PET-MAD-S 1.6 (machine-learned potential) gives indium-site cadmium (CdIn) in Mg₂La₃In (space group C2/m, #12) (on 1 of 4 sublattice sites) a substitution energy E_sub of 0.48 eV.
GGA-PBEsol gives tantalum-site hafnium (HfTa) in TaMn₂Ge (space group P4/mmm, #123) (on 1 of 8 sublattice sites) a substitution energy E_sub of 0.07 eV.
LDA predicts that arsenic-site selenium (SeAs) in Al₄N₂PAs (space group P3m1, #156) (on 1 of 4 sublattice sites) (remark: doubtful: it includes the strain energy of another functional's geometry) has a substitution energy E_sub of -0.24 eV.
r2SCAN-L predicts that tantalum-site tin (SnTa) in TaP (space group I4₁md, #109) (on 1 of 18 sublattice sites) (remark: doubtful: it includes the strain energy of another functional's geometry) has a substitution energy E_sub of 4.62 eV.
r²SCAN gives cadmium-site gallium (GaCd) in CdZn₃Te₄ (space group P1, #1) (on 1 of 4 sublattice sites) (remark: doubtful) a substitution energy E_sub of 1.21 eV.
r2SCAN+SOC gives lanthanum-site hafnium (HfLa) in LaRh₂PtB (space group P2/m, #10) (on 1 of 6 sublattice sites) (remark: doubtful: it includes the strain energy of another functional's geometry) a substitution energy E_sub of 0.15 eV.
PET-OMAD-S+D3(BJ) (machine-learned potential) gives antimony-site zirconium (ZrSb) (3-fold site) in stibnite (Sb₂S₃) (on 1 of 16 sublattice sites) a substitution energy E_sub of -3.65 eV.
PBEsol+D3(BJ) gives sodium-site lead (PbNa) in NaBaAgSnSe₄ (space group I4̄, #82) (on 1 of 4 sublattice sites) (remark: doubtful: it includes the strain energy of another functional's geometry) a substitution energy E_sub of 2.11 eV.
SG4 predicts that silver-site gold (AuAg) in La₂AgCu (space group Pmn2₁, #31) (on 1 of 8 sublattice sites) (remark: doubtful: it includes the strain energy of another functional's geometry) has a substitution energy E_sub of -1.16 eV.
HSE06 gives copper-site zinc (ZnCu) (site 3 of 3) in PdCu₆ (space group R3̄m, #166) (on 1 of 24 sublattice sites) a substitution energy E_sub of -0.48 eV.
HSE06 gives tantalum-site hafnium (HfTa) in TiTaCo₂Al₄ (space group P4mm, #99) (on 1 of 4 sublattice sites) a substitution energy E_sub of -0.31 eV.
r²SCAN gives Mn substituting for V in alpha-V2O5 (space group Pmmn) (1 in 8) a substitution energy E_sub of 3.90 eV.
HSE06 gives titanium-site platinum (PtTi) in cubic SrTiO₃ (space group Pm3̄m, #221) (on 1 of 8 sublattice sites) (remark: doubtful: it includes the strain energy of another functional's geometry) a substitution energy E_sub of 8.57 eV.
GGA-PBEsol predicts that tantalum-site bismuth (BiTa) in cubic Laves phase TaCr₂ (on 1 of 8 sublattice sites) has a substitution energy E_sub of 2.32 eV.
r2SCAN+rVV10 predicts that Ir substituting for Rh in KRhTe2 (space group P-3m1) (1 in 9) (remark: doubtful: it includes the strain energy of another functional's geometry) has a substitution energy E_sub of 0.43 eV.
GGA-PBEsol predicts that silicon-site platinum (PtSi) in CaIrO3-type MgSiO₃ (on 1 of 6 sublattice sites) (remark: doubtful: two programs disagree under PBEsol) has a substitution energy E_sub of 6.53 eV.
GGA-PBEsol gives zinc-site cadmium (CdZn) (5-fold site) in SrRh₂Zn₂ (space group Fmmm, #69) (on 1 of 12 sublattice sites) a substitution energy E_sub of 0.59 eV.
HSE06 predicts that niobium-site platinum (PtNb) in Nb₃Au (space group Pm3̄n, #223) (on 1 of 24 sublattice sites) has a substitution energy E_sub of -1.38 eV.
PET-OMat-S (machine-learned potential) gives ruthenium-site copper (CuRu) in YRu₂Ga₂B (space group P4/mmm, #123) (on 1 of 8 sublattice sites) a substitution energy E_sub of 1.50 eV.
HSE06 predicts that molybdenum-site gold (AuMo) in Mo₂C (space group P3̄1m, #162) (on 1 of 18 sublattice sites) (remark: doubtful: the cell isn't fully relaxed) has a substitution energy E_sub of 2.69 eV.
PET-OMat-S+D3(BJ) (machine-learned potential) gives lutetium-site lanthanum (LaLu) (7-fold site) in Lu₃TaO₇ (space group C222₁, #20) (on 1 of 12 sublattice sites) a substitution energy E_sub of 0.72 eV.
SevenNet-0 (machine-learned potential) predicts that K substituting for Rb in RbBS3 (space group P21/c) (1 in 8) has a substitution energy E_sub of 0.08 eV.
GGA-PBEsol gives titanium-site rhenium (ReTi) in anti-CdI2-type Ti₂O (on 1 of 18 sublattice sites) a substitution energy E_sub of 2.92 eV.
PET-MAD-S 1.6 (machine-learned potential) predicts that Cd substituting for Al in Pt3Al (space group Pm-3m) (1 in 8) has a substitution energy E_sub of 1.89 eV.